- ScBr2Cl in C2/m: HSE06+D3 E_f -2.08 eV atom⁻¹
- Rb5O2F in Cmcm, No. 63: r2SCAN E_f -1.46 eV atom⁻¹
- Ba4Ta2O9 in P-3c1, No. 165: r2SCAN E_f -3.15 eV atom⁻¹
- Y2FeSi2 in C2/m: r2SCAN E_f -0.70 eV atom⁻¹
- Y6MnBi2 in P-62m, No. 189: r2SCAN+rVV10 E_f -0.59 eV atom⁻¹
- PdMoO4 in P-1, No. 2: r2SCAN+U E_f -1.42 eV atom⁻¹
- Ba7In3O2 in Cmmm, No. 65: r2SCAN+rVV10 E_f -1.29 eV atom⁻¹
- Mg3(BO3)F3 in P63/m: r2SCAN E_f -3.34 eV atom⁻¹